Calculated properties

At the PBEsol on HSE06 geometries level, La on Zr's site next to W on Hf's site in HfZrO4 in Pc (polar orthorhombic phase, Hf and Zr in alternate (001) planes, charge -3, spin 1, about C1 symmetry, nucleus: O with 2 Zr at 2.00 to 2.10 Å and 1 W at 2.07 Å, 2.07 Å from the atom with the most spin) shows a ¹⁷O A_iso of -3.21 MHz, a ¹⁷O dipolar hyperfine coupling T (A∥ = a_iso + 2T) of 2.55 MHz and a ∫(ρ↑ − ρ↓) dV over the atom's Voronoi cell of 0.080 electrons.
According to r2SCAN on HSE06 geometries, the Cr_{Al} defect in corundum (aluminium oxide) (charge +2, spin 1/2, about C1 symmetry, nucleus: O with 3 Al at 1.88 to 2.02 Å and 1 Cr at 1.96 Å, 1.96 Å from the atom with the most spin) (remark: in a test radical the isotropic part was over 25% off the all-electron value) has a ¹⁷O A_iso of -2.85 MHz and a ¹⁷O dipolar hyperfine coupling T (A∥ = a_iso + 2T) of -4.22 MHz.
According to HSE06, Si on Hf's site next to Si on Hf's site in HfO2 in Pca21 (charge -1, spin 1/2, about C1 symmetry, nucleus: O with 3 Hf at 2.05 to 2.19 Å, 2.74 Å from the atom with the most spin) (remark: this charge is never the stable one; the electron may be partly the host's own) has a ¹⁷O A_iso of -19.6 MHz, a ¹⁷O dipolar hyperfine coupling T (A∥ = a_iso + 2T) of -3.25 MHz, an electric quadrupole interaction constant eQV_zz/h of O-17 of 1.90 MHz, a quadrupolar asymmetry parameter η_Q of 0.78, a ∫(ρ↑ − ρ↓) dV over the atom's Voronoi cell of 0.033 electrons and a spin-up minus spin-down s occupation in the atom's PAW sphere of 0.002 electrons.
According to DD-PBE0 on HSE06 geometries, the (V_{Mg} + Ti_{Mg}) complex in magnesia in Fm-3m (charge +2, spin 1, about C2v symmetry, nucleus: O with 6 Mg at 2.08 to 2.14 Å, 2.94 Å from the atom with the most spin, mean of 2 alike) (remark: HSE06, which gave the structure, may spread the hole too far) has a ¹⁷O A_iso of -1.24 MHz, a ¹⁷O dipolar hyperfine coupling T (A∥ = a_iso + 2T) of -2.28 MHz, an electric quadrupole interaction constant eQV_zz/h of O-17 of -0.72 MHz and a ∫(ρ↑ − ρ↓) dV over the atom's Voronoi cell of 0.024 electrons.
According to HSE06, the Co_{Ge} defect in rutile germanium oxide in P4_2/mnm (charge 0, spin 1/2, about D2h symmetry, nucleus: O with 3 Ge at 1.88 to 1.91 Å, 3.92 Å from the atom with the most spin, mean of 8 alike) has a ¹⁷O A_iso of -0.42 MHz, a ¹⁷O dipolar hyperfine coupling T (A∥ = a_iso + 2T) of -0.41 MHz, an electric quadrupole interaction constant eQV_zz/h of O-17 of 8.03 MHz, a quadrupolar asymmetry parameter η_Q of 0.09, a ∫(ρ↑ − ρ↓) dV over the atom's Voronoi cell of 0.001 electrons and a p-orbital spin population in the atom's PAW sphere of 0.001 electrons.
According to HSE06, the (Zn_{Ga} + Al_{Ga}) complex in monoclinic gallia (charge +1, spin 1, on the Ga site with 4 O at a mean 1.84 Å and the Ga site with 6 O at a mean 2.00 Å, about C1 symmetry, nucleus: O with 1 Ga at 1.92 Å, 1 Al at 1.97 Å and 1 Zn at 2.02 Å, with the most spin) has a ¹⁷O A_iso of -33.0 MHz, a ¹⁷O dipolar hyperfine coupling T (A∥ = a_iso + 2T) of -56.2 MHz, an electric quadrupole interaction constant eQV_zz/h of O-17 of -9.99 MHz, a quadrupolar asymmetry parameter η_Q of 0.30, a ∫(ρ↑ − ρ↓) dV over the atom's Voronoi cell of 0.718 electrons and a spin-up minus spin-down s occupation in the atom's PAW sphere of 0.013 electrons.
According to PBEsol on HSE06 geometries, the (V_{O} + Y_{Hf}) complex in zircon-type hafnium orthosilicate (charge 0, spin 1/2, about Cs symmetry, nucleus: O with 1 Si at 1.62 Å and 2 Hf at 2.22 to 2.24 Å, 1.62 Å from the atom with the most spin) (remark: this charge is never the stable one) has a ¹⁷O A_iso of -51.8 MHz, a ¹⁷O dipolar hyperfine coupling T (A∥ = a_iso + 2T) of -13.6 MHz, an electric quadrupole interaction constant eQV_zz/h of O-17 of 3.39 MHz and a ∫(ρ↑ − ρ↓) dV over the atom's Voronoi cell of 0.088 electrons.
According to PBEsol on HSE06 geometries, the Zn_{La} defect in hexagonal lanthanum(III) oxide (charge 0, spin 1/2, about Cs symmetry, nucleus: O with 4 La at 2.38 to 2.46 Å, 2.97 Å from the atom with the most spin, mean of 2 alike) (remark: a lower, rearranged state exists) has a ¹⁷O A_iso of -1.90 MHz, a ¹⁷O dipolar hyperfine coupling T (A∥ = a_iso + 2T) of -6.70 MHz, an electric quadrupole interaction constant eQV_zz/h of O-17 of -0.98 MHz and a ∫(ρ↑ − ρ↓) dV over the atom's Voronoi cell of 0.043 electrons.